Simulation summary

formula; space group; functional; result
CrFe2B12; Pnnm; r²SCAN; energy of formation -0.2 eV per atom
NbRaO₃; P6₃/mmc; r²SCAN; "width of the clear window above the lowest plasmon 0.00 eV; width of the hyperbolic range of photon energy 0.00 eV; chroma C* 26; lightness L* 27; redness a* 21; yellowness b* -16"